DFT results

a 2-atom Cu cluster on Si(100)-(2×1), with one Cl on each dimer atom, unreacted with the surface
functional: r2SCAN+rVV10
remark: this method missed its lab check; an atom lies within the surface; rests on an intact structure that is metastable against reacting with the surface
heaped or upright minus flat-lying energy difference: -0.09 eV

hydroxylated α-cristobalite SiO₂(101) (single silanols, 4.9 OH/nm²), reaction O-H* + Ge(OMe)4 → O-Ge(OMe)3* + MeOH (first ligand exchange), 1.63 nm² cell
functional: rev-vdW-DF2//r2SCAN+rVV10
remark: r2SCAN+rVV10 missed its lab check on barriers
energy barrier relative to the adsorbed reactants: 0.79 eV
energy of the activated complex with the isolated reactants taken as zero: -0.27 eV
activation barrier for the reverse reaction, starting from the adsorbed products: 0.95 eV

TiSi in Pnma, Al impurity, rich limits set by the pure elements or spontaneous vacancies, ignoring other compounds
functional: PBEsol on r2SCAN geometries
remark: the same calculation in r2SCAN missed its lab check
equilibrium activation energy for diffusion by the Si vacancy mechanism, relative to its most stable site (Ti-rich limit): 4.22 eV
equilibrium Ea for Si-vacancy-assisted diffusion from the ground-state site, Si-rich: 5.95 eV

bare InAs(110), surface In atom (bonded to 3 As, and to C of the adsorbate; 0.1 Å below the adsorbate-free surface's top heavy atom) beside the adsorbed product of the step InMe3 → InMe2* + Me*, coverage 0.64 per nm²
functional: PBEsol ΔSCF on r2SCAN+rVV10 geometries
remark: its lab check passed, but had no case like this; the product may have lower forms
indium 3d5/2 core-electron binding energy shift (ΔCEBE) from the same level in the substrate: -0.29 eV

amorphous Ga-Zn oxide (Ga:Zn = 2:1), O atom (neighbours Ga at 1.83 Å (which has 4 O), Ga at 1.88 Å (4 O), Ga at 1.94 Å (3 O); 3.88 Å from the defect) at an O vacancy holding one H (charge -1; as H on metal; the missing O was bonded to 2 Ga and 2 Zn; nearest metals Ga at 1.6 Å, Ga at 2.1 Å, Zn at 2.4 Å, Zn at 3.3 Å and Zn at 3.4 Å)
functional: r2SCAN
remark: not checked against measurements; a learned potential made the glass; metals trap two of the electrons; includes a lasting rearrangement of the glass; without the cell's charged background, about 0.2 eV higher per unit of positive charge; with the core hole its sign may differ
O 1s BE shift (initial state only) vs. mean O BE of the defect-free film: -0.09 eV
initial-state O 1s core-level binding energy shift relative to the same atom in the defect-free structure: -0.58 eV

clean, distorted cubic TaN(100) surface, O atom (bonded to 2 O) of intact adsorbed O3, coverage 0.65 per nm²
functional: PBEsol ΔSCF on r2SCAN+rVV10 geometries
remark: not checked against measurements; the thin slab distorts; the surface is metastable, as it has a lower form; the slab is probably too thin, so it may be 0.4 eV off; at best metastable, as a reacted form is lower
core-level O 1s binding-energy shift (relative to O bonded to 2 O in gaseous O3, after adding the adsorbate-free surface's work function): -11.25 eV

Al diffusion along the coincidence interface of Cu(111) with Ta-terminated trigonal Ta2N(0001), matched at 13:9 surface cells, rotated by 13.9°, Ta2N strained by -1.2% and -1.2%
functional: RPBE
remark: the same calculation in r2SCAN missed its lab check; an idealized interface
diffusion activation energy along [1̄01], including any defect formation: 1.40 eV
diffusion activation energy along [12̄1], including any defect formation: 1.40 eV
change in diffusion activation energy from bulk to boundary (direction of lowest activation energy): -0.24 eV
minimum Qgb plus segregation energy, relative to lattice diffusion: -0.49 eV

clean α-Al₂O₃(11̄02), C atom (in C5H7O2; bonded to O and 2 C; one of 2 alike) of reacted acetylacetone (enol) (split into C5H7O2 (on Al) and H (on O)), coverage 0.82 per nm²
functional: PBEsol ΔSCF on r2SCAN+rVV10 geometries
remark: not checked against measurements; other products may be lower; less sure, as electrons probably drifted into a level that the hole pulls down
C 1s CLS relative to the C bonded to O and 2 C in gas-phase acetylacetone (Hacac), with C–O bond 1.25 Å and C–C bonds 1.43 to 1.50 Å: -0.61 eV